Simulation summary

[hybrid DFT (HSE06)] B1 magnesium monoxide, vacancy–Ti complex (V_{O}–Ti_{Mg}), charge 0, spin 1, about C4v symmetry, nucleus: Mg with 5 O at 2.09 to 2.11 Å, 4.08 Å from the atom with the most spin (remark: the isotropic part lacks core polarization): ²⁵Mg A-tensor eigenvalue closest to zero = 4.25 MHz, ²⁵Mg A-tensor eigenvalue ranked second by absolute value = 4.25 MHz, principal value of A(²⁵Mg) with the greatest magnitude = 4.79 MHz